DFT results

Q: What does GGA-PBEsol give for Y2MnNi4P3 (P-4m2, #115)?
A: The mean density of states in a window of roughly ±0.4 eV centred on EF is 0.626 states/eV per atom, the spin polarization near EF is 7.03 % and the max. atomic spin moment ms is 2.870 μB.

Task: estimate the HSE result for Se replacing As (site 2 of 3) in In6As5Sb (P-1, #2) (1 in 10).
Answer: mean density of states in a window of roughly ±0.4 eV centred on EF 0.361 states/eV per atom

Task: estimate the HSE03 result for CaHg2 (P6/mmm, #191).
Answer: mean density of states in a window of roughly ±0.4 eV centred on EF 0.405 states/eV per atom

Q: What does r²SCAN give for N replacing O in OsOCl2 (Immm, #71) (1 in 9)?
A: The mean density of states in a window of roughly ±0.4 eV centred on EF is 0.218 states/eV per atom.